Calculated properties

CuTiF6 [P-1]
functional: DFT-HSE06
calculated least direct gap: 4.54 eV

triclinic V₃FeMg₂O₁₁ [P1̄]
functional: DFT-HSE06
calculated least direct gap: 3.49 eV

tetragonal MnLiRbTe₂ [I4̄m2]
functional: DFT-HSE06
calculated least direct gap: 3.07 eV
calculated band gap with spin-orbit coupling: 2.72 eV

rhombohedral YRaKB₆O₁₂ [R3]
functional: DFT-r2SCAN
calculated least direct gap: 5.82 eV
calculated band gap with spin-orbit coupling: 5.75 eV

monoclinic ordered ScBr₁.₅Cl₀.₅ [C2/m]
functional: DFT-HSE06
calculated least direct gap: 0.89 eV

trigonal Cr₂ScTlO₈ [P3̄m1]
functional: DFT-HSE06
calculated least direct gap: 3.73 eV
calculated band gap with spin-orbit coupling: 3.68 eV
calculated least direct gap with spin-orbit coupling: 3.71 eV

triclinic C₁₀H₁₃N₃O₆ [P1]
functional: DFT-HSE06
calculated least direct gap: 3.93 eV
calculated band gap with spin-orbit coupling: 3.93 eV

MgMnAu2O6 [C2/c]
functional: DFT-HSE06
calculated least direct gap: 2.43 eV
calculated band gap with spin-orbit coupling: 2.39 eV

Sr5Al10Si14O48 [P1]
functional: DFT-r2SCAN
calculated least direct gap: 5.01 eV

triclinic Ga₂ZnTeSe₃ [P1]
functional: DFT-HSE06
calculated least direct gap: 2.19 eV
calculated band gap with spin-orbit coupling: 2.06 eV
calculated least direct gap with spin-orbit coupling: 2.06 eV

tetragonal Mn₂Sr₃O₇ [I4/mmm]
functional: DFT-HSE06
calculated least direct gap: 2.18 eV

C5H8ClNO3 [P212121]
functional: DFT-HSE06
calculated least direct gap: 6.16 eV
calculated band gap with spin-orbit coupling: 6.03 eV